First-principles data

| formula | space group | case | functional | remark | VBM depth below vacuum [eV] |
|---|---|---|---|---|---|
| tetragonal yttrium oxychloride | - | (1 0 0) face, 9.7-Å-thick slab | DFT (PBEsol) | - | 5.92 |
| W3Mo2S6Se4 | Cm | sheet, 2 layers | r2SCAN+D3(BJ) | - | 5.38 |
| Be2CaP2 | P-3m1 | (10-11) face, 8.7-Å-thick slab | DFT (PBEsol) | - | 3.95 |
| AgAlTe2 (silver aluminum telluride) | - | (010)-oriented slab, t_film ≈ 9 Å, surface ∥ parent {110}_cubic, outermost Te → S | r2SCAN meta-GGA | - | 5.94 |
| ZrKSe2F | P2_1/m | (0 1 0) face, 5.7-Å-thick slab | DFT (PBEsol) | - | 4.86 |
| CaO2 (calcium peroxide) | Immm | (0 0 1) face, 6.8-Å-thick slab | optB88-vdW | - | 3.98 |
| Al2Ga3N2Sb3 | Cm | (0 1 0) face, 5.7-Å-thick slab | r2SCAN meta-GGA | - | 5.13 |
| CaAlAsO | P63mc | (11-20) surface, 7.8 Å film | r2SCAN+D3(BJ) | - | 4.93 |
| GaInSeTe | - | two-dimensional crystal | r2SCAN+rVV10 | doubtful | 5.17 |
| KBr2 | C2/m | (0 1 0) face, 7.4-Å-thick slab | DFT (PBEsol) | - | 5.89 |
| Mo2SSe2Te | Cm | sheet, 4 layers | r2SCAN+D3(BJ) | doubtful | 4.79 |
| MgBa2SeO6 | Fm-3m | (1 1 0) face, 8.4-Å-thick slab | HSE06 hybrid DFT | - | 6.37 |